Calculated properties

Crystal  Symmetry  System  Theory  Remark  Result
wurtzite GaN  -  Cr_Ga center, charge -1, spin 2, about C3v symmetry, nucleus: N with 3 Ga at 1.89 to 1.91 Å and 1 Cr at 2.10 Å, 2.1 Å from the atom with the most spin, mean of 3 alike  HSE06  -  isotropic part of the nitrogen-14 hyperfine tensor -0.15 MHz; ¹⁴N anisotropic hyperfine constant b (A∥ = a + 2b) -0.33 MHz; ¹⁴N nuclear quadrupole coupling constant -1.67 MHz; quadrupolar asymmetry parameter ηQ 0.24; net spin within the atom's Voronoi cell 0.047 electrons
β-Si3N4  P6_3/m  Hg_Si center, charge 0, spin 1, about Cs symmetry, nucleus: N with 3 Si at 1.72 to 1.73 Å, 4.79 Å from the atom with the most spin, mean of 2 alike  DD-PBE0 on HSE06 geometries  -  isotropic part of the nitrogen-14 hyperfine tensor 2.37 MHz; ¹⁴N anisotropic hyperfine constant b (A∥ = a + 2b) 1.69 MHz; ¹⁴N nuclear quadrupole coupling constant -2.09 MHz; net spin within the atom's Voronoi cell 0.059 electrons
2H-AlN  -  Be_Al–Mg_Al complex, charge -1, spin 1/2, about Cs symmetry, nucleus: N with 1 Be at 1.85 Å and 3 Al at 1.87 to 1.88 Å, 2.77 Å from the atom with the most spin  HSE06  -  isotropic part of the nitrogen-14 hyperfine tensor 13.1 MHz; ¹⁴N anisotropic hyperfine constant b (A∥ = a + 2b) 6.54 MHz; ¹⁴N nuclear quadrupole coupling constant 1.05 MHz; quadrupolar asymmetry parameter ηQ 0.06; net spin within the atom's Voronoi cell 0.124 electrons; local s-channel spin population (PAW-sphere projection) 0.006 electrons
h-BN  P63/mmc  Al on B's site next to Si on B's site, at the measured lattice, charge 0, spin 1/2, about C1 symmetry, nucleus: N with 3 B at 1.44 to 1.45 Å, 3.12 Å from the atom with the most spin  HSE06  -  isotropic part of the nitrogen-14 hyperfine tensor 11.6 MHz; ¹⁴N anisotropic hyperfine constant b (A∥ = a + 2b) 2.42 MHz; ¹⁴N nuclear quadrupole coupling constant -0.11 MHz; quadrupolar asymmetry parameter ηQ 0.02; net spin within the atom's Voronoi cell 0.058 electrons; local s-channel spin population (PAW-sphere projection) 0.004 electrons
alpha-quartz GeO2  -  Hf_Ge–N_O complex, charge +1, spin 1, about C1 symmetry, nucleus: N with 1 Ge at 1.90 Å and 1 Hf at 2.35 Å, part of the defect and with the most spin  DD-PBE0 on HSE06 geometries  -  isotropic part of the nitrogen-14 hyperfine tensor 25.6 MHz; ¹⁴N anisotropic hyperfine constant b (A∥ = a + 2b) -22.3 MHz; ¹⁴N nuclear quadrupole coupling constant -3.80 MHz; net spin within the atom's Voronoi cell 1.891 electrons
m-ZrO2  -  Hf_Zr–N_O complex, charge 0, spin 1/2, on the O site with 3 Zr at a mean 2.09 Å, about C1 symmetry, nucleus: N with 1 Hf at 2.11 Å and 2 Zr at 2.12 to 2.20 Å, part of the defect and with the most spin  PBEsol on HSE06 geometries  this charge is never the stable one  isotropic part of the nitrogen-14 hyperfine tensor 12.6 MHz; ¹⁴N anisotropic hyperfine constant b (A∥ = a + 2b) 32.0 MHz; ¹⁴N nuclear quadrupole coupling constant 6.15 MHz; net spin within the atom's Voronoi cell 0.758 electrons
sinoite (Si2N2O)  -  Sc_Si center, charge +1, spin 1, about C1 symmetry, nucleus: N with 2 Si at 1.73 Å and 1 Sc at 2.08 Å, 3.0 Å from the atom with the most spin  HSE06  -  isotropic part of the nitrogen-14 hyperfine tensor 10.8 MHz; ¹⁴N anisotropic hyperfine constant b (A∥ = a + 2b) 17.5 MHz; ¹⁴N nuclear quadrupole coupling constant 5.36 MHz; quadrupolar asymmetry parameter ηQ 0.54; net spin within the atom's Voronoi cell 0.757 electrons; local s-channel spin population (PAW-sphere projection) 0.017 electrons